1. Nb₂NiOs₅ (P4/mmm): r2SCAN magnetic moment per atom 0.00 μB/atom
2. KNaZrF₆ (P4/nmm): r2SCAN V/N 17.2 Å3/atom
3. Li₆NbPS₈ (P4̄2m): r2SCAN magnetic moment per atom 0.00 μB/atom
4. BaHfSe₃ (Pnma): r²SCAN+D3 magnetic moment per atom 0.00 μB/atom
5. BaRhZn₂ (R3̄m): r2SCAN magnetic moment per atom 0.00 μB/atom
6. CsPaSe₃ (Pm3̄m): r2SCAN optical dielectric constant calculated with r2SCAN 8.93
7. Na₂AgFeCl₆ (P2₁/c): r²SCAN+U+rVV10 highest magnetic moment on any atom 4.03 Bohr magnetons, magnetic polarization J 0.00 T, energy gain of the FM state over the most stable alternative spin configuration -15 meV per magnetic atom
8. chlorate of potash (P2₁3): PBE magnetic moment per atom 0.00 μB/atom